Computed values

Calculations on the reaction HCOOH* → HCO* + OH* on Ir(211) precovered with 1.6 hfac per nm² (1.82 nm² cell, hfac: hexafluoroacetylacetonate) with rev-vdW-DF2 (remark: this method missed its lab check on clean surfaces' barriers; the barrier may be too high, as the path starts above the reactants' lowest state; the clean surface's cell may differ in width) yield a ΔΔE_TS (covered − clean, each vs. gas phase) of 0.14 eV. Calculations on the decomposition of adsorbed SiH2Cl2 to adsorbed SiH2Cl and adsorbed Cl on silicon-terminated tetragonal WSi2(112) with 14.5 extra silicon atoms preadsorbed per square nanometer (supercell area of 1.24 nm²) with harmonic transition-state theory on r2SCAN+rVV10//rev-vdW-DF2 (remark: the same calculation in rev-vdW-DF2 missed its lab check on clean surfaces' barriers; the surface itself rearranges; the layer rearranges into a lower form than its reference; the search may have missed a lower arrangement of the layer) yield a log10 of the site-normalized backward rate constant in s⁻¹ at unit coverages, 300 °C of -4.1 and a log10 of the fraction of gas-phase collisions with the surface that lead to reaction at 300 °C of -3.7. Calculations on an O vacancy (3.8 Å into the amorphous SiO2 from the electrode's outer plane; nearest its centre are Si at 1.2 Å, Si at 1.4 Å and O at 2.1 Å) in a stack of sandwich of non-crystalline SiO2 between ruthenium (0001) slabs enriched in oxygen by 1.1 atoms per nm² with PBEsol on r2SCAN geometries (remark: atoms' shifts narrowly missed their lab check; one small model of the interface) yield an initial-state contribution to the defect-induced Si 2p binding-energy shift of an atom 1.2 Å from the defect's center of -0.36 eV, an initial-state contribution to the defect-induced Si 2p binding-energy shift of an atom 1.4 Å from the defect's center of -0.15 eV, an initial-state contribution to the defect-induced O 1s binding-energy shift of an atom 2.1 Å from the defect's center of -0.65 eV, an initial-state contribution to the defect-induced O 1s binding-energy shift of an atom 2.4 Å from the defect's center of 0.03 eV, a change in O 1s binding energy on introducing the defect (initial-state model, single atom, lower in value of 2 kinds of site 2.5 Å from the defect centre) of -0.17 eV and a change in O 1s binding energy on introducing the defect (initial-state model, single atom, higher in value of 2 kinds of site 2.5 Å from the defect centre) of -0.03 eV. Calculations on a V_N carrying 2 extra H atoms near the Si3N4 interface with the polar faces of Al0.25Ga0.75N (amorphous Si3N4 on Al0.25Ga0.75N(0001) (metal polarity), interface 1, 1.2 Å into the Si3N4) with TASK (remark: one site in one model; one charge is only metastable; the glass itself may hold the carrier; the same calculation in HSE06 missed its lab check) yield a thermodynamic charge transition level ε(+2/+1) referenced to the Al0.25Ga0.75N valence band maximum of 0.17 eV. Calculations on an individual Pb atom on an uncovered AlN(10-10) substrate with transition-state theory on PBEsol with r2SCAN+rVV10's prefactor (remark: the same calculation in r2SCAN+rVV10 missed its lab check on barriers; a lower route may have been missed; assumes that the spin changes freely along the path) yield a jump rate per path in the next-easiest direction after the easiest at 25 °C of 1e-10 s⁻¹, a jump rate per path in the next-easiest direction after the easiest at 100 °C of 3.7e-06 s⁻¹, a jump rate per path in the next-easiest direction after the easiest at 250 °C of 0.58 s⁻¹ and a jump rate per path in the next-easiest direction after the easiest at 400 °C of 440 s⁻¹. With HSE06 (relaxed in HSE06), we obtain for F on O's site in amorphous In-Ga-Zn oxide (In:Ga:Zn = 1:1:2) (Fermi level at the conduction band minimum, against ½F2 and ½O2) (remark: a learned potential made the glass; not checked against measurements) a formation energy standard deviation among defect sites, charge +1 of 0.29 eV. With DFT (r2SCAN), we obtain for Hf0.5Zr0.5O2:Ce (Pca2₁, Ce on 12.5% of cation sites) ((111) film with εxx = εyy = +2% in the film plane, one Hf14Zr14Ce4O64 SQS supercell, all polar units switched together via the tetragonal phase) (remark: not checked against measurements) a polarization switching barrier of 29.4 meV per formula unit, an energy difference between the reversed and initial states at fixed dopant positions of -4.8 meV per formula unit and a Ps = ΔP/2 along the c axis of 40.1 μC/cm². With DFT (PBEsol), we obtain for a rutile-based superlattice of TiO2 and GeO2 layered parallel to the (101) plane (P21/c phase, 1/3 stacking of cation planes, no applied stress, in the undistorted rutile frame) (remark: the same calculation in PBEsol on the r2SCAN+rVV10 structure missed its lab check) a clamped-ion permittivity ε∞,a of 5.12, a high-frequency relative permittivity ε∞ in the b direction of 5.14 and an electronic (ion-clamped) permittivity along c of 5.56. With r2SCAN on r2SCAN+rVV10 geometries, we obtain for the reaction La-O + NH3 → La-NH2 + H-O of one molecule with one La-O bond in amorphous La2O3 (at one 2.34 Å bond picked as typical, with the attacked La bonded to 7 O, and the leaving O to 4 La at angles of 96°, 102° and 102° to the bond) (remark: barely checked against measurements; a learned potential made the glass; other bonds change too; probably about 0.2 eV too low, to judge by coupled cluster on molecules; the search is unsure in glasses with a metal; the attacked bond doesn't fully break; a higher saddle may lie on the way) a transition-state energy relative to the gas-phase molecule and pristine glass of 1.54 eV. With DFT (r2SCAN), we obtain for Ag atom migration along the coincidence-matched Cu(111)/TiN(111) heterointerface with N-terminated TiN (4:3 surface unit cells, twist angle 30°, in-plane strain in TiN of -2.4% and -2.4%) (remark: this method missed its lab check; an idealized interface) an Ea along [-101], with any defect formation energy included of 0.92 eV, an Ea along [1-21], with any defect formation energy included of 0.92 eV, an activation energy difference relative to bulk diffusion, along the easiest direction of -0.87 eV and an effective boundary activation energy with segregation, Qgb + E_seg, minus the bulk activation energy (lowest-Q direction) of -0.89 eV. Calculations on vacancy-mediated migration of molybdenum in Al3 Ni2 (space group P-3m1) (Ni sublattice, paired with V_Ni, rich limits at the elemental references or the onset of spontaneous vacancy formation, other compounds not considered) with DFT (r2SCAN) (remark: this method missed its lab check; an upper bound; diffusion in real samples may be far faster) yield an activation energy of diffusion with equilibrium vacancies, Ni-rich of 3.70 eV and an activation energy of diffusion with equilibrium vacancies, Al-rich of 2.11 eV. With rev-vdW-DF2, we obtain for the decomposition of AlH(CH3)2* to Al(CH3)2* + H* on the Al/Ir termination of IrAl(110) in the presence of preadsorbed aluminum (3.9 atoms/nm²) (supercell area of 1.02 nm²) (remark: this method missed its lab check on clean surfaces' barriers; it may split as it lands; no saddle was found on the path) an energy of the highest point on the proposed path relative to the adsorbed reactant of 0.32 eV. With rev-vdW-DF2, we obtain for the band of the antisymmetric Al-O stretch of O bonded to three Al and Hf (mixed with the symmetric Hf-O stretch of O bonded to three Al and Hf; Al-O stretch of O bonded to three Al and Hf; the higher in wavenumber of 2 such; one mode per cell) at the reacting site before the step HfCl3* → HfCl2* + Cl* (earlier: HfCl4 dissociates at its bond to Cl) on α-Al2O3(0001) surface without adsorbates (1.4 nm² surface cell) (remark: such values missed their lab check in r2SCAN+rVV10; other bonds also changed, which the equation doesn't show) a harmonic frequency of 778 1/cm. With LAK with a full core hole on r2SCAN geometries, we obtain for an O atom (neighbours Ga at 1.86 Å (which has 4 O), In at 2.09 Å (4 O), In at 2.10 Å (6 O)) in amorphous multicomponent oxide with In, Ga and Zn cations in a mole ratio of 2:1:2 (melt-quench model no. 7, without defects, 1 eV smearing, energy calibration from the experimental ZnO peak position) (remark: not checked against measurements; a learned potential made the glass) an O K-edge absorption intensity at the top of peak 1 of 3 (as a cross section) of 1.07 Mb, a peak absorption cross section at the oxygen K edge (2nd peak out of 3) of 0.89 Mb and a photoabsorption cross-section σ at the 3rd of 3 O K-edge peaks of 0.54 Mb. With harmonic transition-state theory on optB88-vdW//rev-vdW-DF2, we obtain for AlH3(N(CH3)3)* → AlH3* + N(CH3)3* on Mo(110) precovered with 10.7 O per nm² (supercell area of 1.12 nm²) (remark: the same calculation in rev-vdW-DF2 missed its lab check on clean surfaces' barriers; the layer has a lower arrangement that the search missed; the layer rearranges into a higher form than its reference, and a lower one may exist; only an estimate, as no saddle converged; may be too fast, as any rise to the separated fragments isn't counted; further bonds break past the saddle) a log10(reaction probability per collision from the gas) at 300 °C, site blocking by the layer ignored of 0.0. Calculations on an O atom (neighbours In at 2.10 Å (which has 5 O), Zn at 2.10 Å (4 O), In at 2.11 Å (6 O), In at 2.40 Å (6 O); 3.01 Å from the defect) at an O vacancy holding one H (charge +1; as H on metal; the missing O was bonded to 4 In; nearest metals In at 2.0 Å, In at 2.4 Å, In at 2.5 Å, In at 2.7 Å and Zn at 3.1 Å) in amorphous indium zinc oxide with an atomic In:Zn ratio of 5:1 with DFT (r2SCAN) (remark: such values missed their lab check; a learned potential made the glass) yield a ¹⁷O NMR quadrupolar coupling parameter C_Q of 4.89 MHz and an EFG tensor asymmetry of 0.13. Calculations on magnesium aluminate (MgAl2O4) (space group Fd-3m) (spinel lattice, stretched along [110], with transverse and shear stresses relaxed) with DFT (r2SCAN) (remark: past the first instability in r2SCAN) yield a true stress σ at a tensile strain of 32.5% of 32.7 GPa, a true stress σ at a tensile strain of 35% of 32.7 GPa, a true stress σ at a tensile strain of 37.5% of 32.3 GPa and a true stress σ at a tensile strain of 40% of 32.0 GPa. Calculations on a C atom (in C12H16HfN; bonded to H, 2 C and Hf; one of 8 alike) of the adsorbed product of the step O-Hf(MeCp)2(OMe)* + NH3 → O-Hf(MeCp)2(NH2)* + MeOH (earlier: Hf(MeCp)2Me(OMe) binds at O-H and loses Me as CH4) on α-cristobalite SiO2(101) slab with single (Q3) silanols at a coverage of 4.9 nm⁻² (at a coverage of 0.61/nm²) with PBEsol ΔSCF on r2SCAN+rVV10 geometries (remark: not checked against measurements; the product may have lower forms) yield a core-level C 1s binding-energy shift (relative to C bonded to H, 2 C and Hf in gaseous Hf(MeCp)2Me(OMe), a mean over 4 such atoms) of 0.34 eV. With hybrid DFT (HSE06), we obtain for a pair made of carbon substituting for oxygen and a vacancy on the oxygen sublattice in ferroelectric orthorhombic hafnium oxide (S = 1/2 center of charge +1 and roughly C1 symmetry, on one O site coordinated by 4 Hf at 2.18 Å on average and another by 4 Hf at 2.18 Å on average) (remark: this charge is never the stable one; the electron may be partly the host's own) a spin population summed over all C atoms of 0.69 electrons, a spin population summed over all Hf atoms of 0.10 electrons and a spin population summed over all O atoms of 0.20 electrons. Calculations on a pair made of carbon substituting for oxygen and yttrium substituting for hafnium in ordered Hf0.5Zr0.5O2 (space group Pc) (polar orthorhombic phase, Hf and Zr in alternate (001) planes, charge 0, spin 1/2, on the O site with 2 Hf and 2 Zr at a mean 2.19 Å, about C1 symmetry, nucleus: O with 2 Zr at 1.99 to 2.15 Å and 1 Y at 2.25 Å, 2.62 Å from the atom with the most spin) with DD-PBE0 on HSE06 geometries (remark: this charge is never the stable one) yield an isotropic hyperfine parameter a for ¹⁷O of -16.8 MHz, an electron–nuclear dipolar coupling constant T for ¹⁷O (A∥ = A_iso + 2T) of -5.27 MHz and a ∫(ρ↑ − ρ↓) dV over the atom's Voronoi cell of 0.036 electrons. With B3LYP-D4/C-PCM with 12 explicit outer waters, we obtain for Hg(NH2OH)(OH)(H2O)⁺ (aq) (T-shaped, singlet, ligand bound by 1 amine N, protonated at O on N; ligand, in any protonation state: hydroxylamine) an avg. d(Hg–N_amine) of 2.097 Å, an average Hg–O(hydroxide) bond length of 2.013 Å, a mean Hg–O(water) bond distance of 2.651 Å, a number of solute–H···OH₂ hydrogen bonds to the outer waters of 6 and a hydrogen-bond number NHB (donor: outer waters, acceptor: solute) of 2. Calculations on a single Au adatom on TiN(111), with a full layer of F in the places of the next N with transition-state theory on rev-vdW-DF2 with r2SCAN+rVV10's prefactor (remark: the same calculation in r2SCAN+rVV10 missed its lab check on barriers; the adatom is metastable, as it's lower once it enters or rearranges the surface; an idealized termination) yield a site-to-site jump frequency per path along the easiest direction at 25 °C of 3.2e+08 s⁻¹, a site-to-site jump frequency per path along the easiest direction at 100 °C of 1.7e+09 s⁻¹, a site-to-site jump frequency per path along the easiest direction at 250 °C of 1.1e+10 s⁻¹ and a site-to-site jump frequency per path along the easiest direction at 400 °C of 3.2e+10 s⁻¹. With r2SCAN+rVV10, we obtain for Gd in place of Hf at the 180° domain wall on (110) in polar orthorhombic (Pca21) HfO2 (with the tetragonal pattern reversed and the polar layers in register, charge -1, defect at (0, 0, 0) of the non-polar parent's cell, one defect per 73 Å² of wall, wall moving with oxygen crossing the cation plane) (remark: not checked against measurements; depends on the cell's width) an Eb of the pristine domain wall (same wall area) of 0.264 eV. Calculations on a Ga vacancy with added H near the interface of Al2O3 on GaN(0001) (Al2O3/GaN interface 1, gallium-polar (0001) orientation of the GaN, 3.4 Å into the GaN) with HISS (remark: one site in one model; the same calculation in HSE06 missed its lab check) yield a thermodynamic charge transition level ε(-1/-2) referenced to the GaN valence band maximum of 2.35 eV.